DFT results

C3Nb4Si MAX phase by r2SCAN -> calculated density 7.18 g/cm^3, energy above the lowest-energy combination of other phases 55 meV atom⁻¹, cohesive energy (E_coh) 7.26 eV per atom, electronic density of states at the Fermi level N(EF) 0.44 per eV per atom
LaAsP4 (P21/m) by r2SCAN+rVV10 -> calculated density 4.12 g/cm^3, energy above the lowest-energy combination of other phases 9 meV atom⁻¹, cohesive energy (E_coh) 4.25 eV per atom
NO2Sc3 (Immm, #71) by r2SCAN -> calculated density 4.51 g/cm^3, energy above the lowest-energy combination of other phases 17 meV atom⁻¹, cohesive energy (E_coh) 6.66 eV per atom, electronic density of states at the Fermi level N(EF) 0.30 per eV per atom
B4TiY (P6/mmm, #191) by r2SCAN -> calculated density 4.90 g/cm^3, energy above the lowest-energy combination of other phases 28 meV atom⁻¹, cohesive energy (E_coh) 6.44 eV per atom, electronic density of states at the Fermi level N(EF) 0.24 per eV per atom
MgSc2O4 (Fd-3m) by r2SCAN -> calculated density 3.54 g/cm^3, energy above the lowest-energy combination of other phases 45 meV atom⁻¹, cohesive energy (E_coh) 6.58 eV per atom
A-type O3Pr2 (P-3m1, #164) by r2SCAN+rVV10 -> calculated density 6.94 g/cm^3, energy above the lowest-energy combination of other phases -450 meV atom⁻¹ [experiment: density 7.07 g/cm³ (hexagonal)]
CrO4Zn (Cmcm, #63) by r2SCAN -> calculated density 4.21 g/cm^3, energy above the lowest-energy combination of other phases -44 meV atom⁻¹, cohesive energy (E_coh) 4.49 eV per atom
CdHg2S4Zn (I-42m, #121) by r2SCAN+rVV10 -> calculated density 6.19 g/cm^3, energy above the lowest-energy combination of other phases 29 meV atom⁻¹, cohesive energy (E_coh) 2.62 eV per atom
BeAl2O4 (Pnma) by r2SCAN+rVV10 -> calculated density 3.72 g/cm^3, energy above the lowest-energy combination of other phases -16 meV atom⁻¹, cohesive energy (E_coh) 6.54 eV per atom [experiment: density 3.72 g/cm³ (chrysoberyl)]
O2Zr (P-43m, #215) by r2SCAN -> calculated density 6.12 g/cm^3, cohesive energy (E_coh) 7.50 eV per atom [experiment: O2Zr (baddeleyite, P21/c): density 5.89 g/cm³ (specific gravity); O2Zr (phase not stated): cohesive energy 7.573 eV per atom (heats of formation)]
In2La5Rh (I4/mcm, #140) by r2SCAN+rVV10 -> calculated density 6.97 g/cm^3, energy above the lowest-energy combination of other phases 52 meV atom⁻¹, cohesive energy (E_coh) 4.57 eV per atom, electronic density of states at the Fermi level N(EF) 0.89 per eV per atom
BaIn2O4 (Pnma, #62) by r2SCAN+rVV10 -> calculated density 7.26 g/cm^3, energy above the lowest-energy combination of other phases -32 meV atom⁻¹, cohesive energy (E_coh) 4.92 eV per atom
AgGaTe3Zn (I-42d, #122) by r2SCAN -> calculated density 5.78 g/cm^3, energy above the lowest-energy combination of other phases 10 meV atom⁻¹, cohesive energy (E_coh) 2.74 eV per atom
Al2GeN4Zn (I-42m, #121) by r2SCAN+rVV10 -> calculated density 4.77 g/cm^3, energy above the lowest-energy combination of other phases 9 meV atom⁻¹, cohesive energy (E_coh) 5.08 eV per atom
YZnPO (R-3m) by r2SCAN -> calculated density 5.09 g/cm^3, energy above the lowest-energy combination of other phases -39 meV atom⁻¹, cohesive energy (E_coh) 5.04 eV per atom
BaO3Zn2 (Cmc2_1, #36) by r2SCAN -> calculated density 5.87 g/cm^3, energy above the lowest-energy combination of other phases 8 meV atom⁻¹, cohesive energy (E_coh) 4.30 eV per atom